First-principles data

TiN in Fm-3m, cleavage through a sheet of interstitial C in the (100) plane, 2.79 C per nm² or 1 per 4 primitive cells of the plane, neutral cell, cut between atomic planes 2.12 Å apart, with Ti and N outermost on both sides by RPBE on rescaled r2SCAN geometries (remark: not checked against measurements) => change in the rigid work of separation per C atom (from the pure crystal's) -1.65 eV, peak traction (in rigid separation, estimated at r2SCAN's peak opening) 20.8 GPa, relative change in the peak traction (from the pure crystal's, estimated at r2SCAN's peak opening) -22.9 %